{"formula": "HfNb2V3N6", "sg": "#149", "xc": "DFT (PBEsol)", "energy of formation [eV per atom]": -1.2}
{"formula": "ScPt3Al2", "sg": "#123", "xc": "DFT (LDA)", "energy of formation [eV per atom]": -1.1}
{"formula": "Ti3SnO8", "sg": "#21", "xc": "PET-OMat-S (machine-learned potential)", "highest zone-centre vibration of the computed cell [cm⁻¹]": 773.8, "energy of mixing from TiO2 and SnO2 in the I41/amd structure [meV/atom]": 23.39}
{"formula": "Cu3AsS4", "sg": "#215", "xc": "hybrid DFT (HSE06)", "remark": "without LO-TO splitting", "top optical phonon [cm⁻¹]": 353}